{"formula": "Mg2Ag5Sn", "sg": "Pbam", "case": "interstitial Al", "xc": "DFT (r2SCAN)", "voltage for one added Al atom [V]": -0.47, "volume that one added Al atom takes up [Å³]": 34.3, "change of the cell's net moment with one Al atom added [μB]": 0.00}
{"formula": "(021)-oriented Zr2Ni6Cu surface", "sg": "C2/m", "case": "spin polarization neglected", "xc": "DFT (r2SCAN)", "work function [eV]": 4.28}